DFT results

At the r²SCAN+rVV10 level, a surface Rh atom (bonded to 9 Rh, and to Cl and Al of the adsorbate; 0.1 Å above the adsorbate-free surface's top heavy atom; one of 2 alike) beside reacted AlCl3 (split into AlCl2 (on Rh) and Cl (on Rh)) on bare Rh(111) (coverage 1.01 per nm²) (remark: other products may be lower) shows a shortest bond length Rh-Rh of 2.68 Å, a longest bond length Rh-Rh of 2.77 Å, a bond length Rh-Cl (to the adsorbate) of 2.41 Å and a bond length Rh-Al (to the adsorbate) of 2.52 Å.